First-principles data

When antimony replacing platinum in 1T-PtSe2 (space group P-3m1) (on 1 of 9 sublattice sites) is calculated with r2SCAN (remark: doubtful: it includes the strain energy of another functional's geometry), the energy of substitution is 0.9 eV.
When mercury replacing aluminum (4-fold site) in Ba4CaInAl5 (space group P-6m2) (on 1 of 20 sublattice sites) is calculated with HSE06, the energy of substitution is -0.1 eV.
We ran HSE06 on arsenic replacing silicon in Ta2Ni2GeSi (space group Pmc2_1) (on 1 of 4 sublattice sites) (remark: doubtful: it includes the strain energy of another functional's geometry) and found that its energy of substitution is 0.4 eV.
When gold replacing zinc (5-fold site) in CaPdZn2Ge (space group C2) (on 1 of 10 sublattice sites) is calculated with SOGGA (remark: doubtful: it includes the strain energy of another functional's geometry), the energy of substitution is -0.4 eV.
We ran optB88-vdW on magnesium replacing zinc in La2PdZn (space group P2_1/m) (on 1 of 8 sublattice sites) (remark: doubtful: it includes the strain energy of another functional's geometry) and found that its energy of substitution is 0.8 eV.
We ran PET-MAD-S 1.6+D3(BJ) (machine-learned potential) on yttrium replacing strontium (6-fold site) in Sr3Ga2As4 (space group C2/c) (on 1 of 12 sublattice sites) and found that its energy of substitution is -0.2 eV.
We ran r2SCAN+D3(BJ) on tin replacing antimony (next to 4 Ga) in InGa4As2Sb3 (space group I-4m2) (on 1 of 15 sublattice sites) and found that its energy of substitution is 0.9 eV.
We ran PBEsol on palladium replacing lead in rock salt PbSe (on 1 of 16 sublattice sites) (remark: doubtful) and found that its energy of substitution is 1.8 eV.